## HgZn4Se4Te (Imm2, No. 44), biaxial ε∥ = -2.4%, (001) plane
r2SCAN results
electron effective mass: 0.09 m0

## NaLiB2Br8 (Amm2, No. 38)
HSE06@PBE results
computed band gap Eg: 5.80 eV